First-principles data

1. Pd₃Pt₅Si₈ (No. 6), +2% strain along [001], no Poisson relaxation: GGA-PBEsol theoretical band gap 0.00 eV
2. ordered CuIn₀.₅Ga₀.₅O₂ (No. 164): PBE+D3 theoretical band gap 0.37 eV
3. SnO₂ (No. 122): r2SCANh theoretical band gap 3.67 eV [expt.: SnO2 (rutile, P42/mnm): band gap = 3.7 eV (0 K)]
4. AlBAsSb (No. 160), under 1 GPa: GGA-PBEsol theoretical band gap 0.00 eV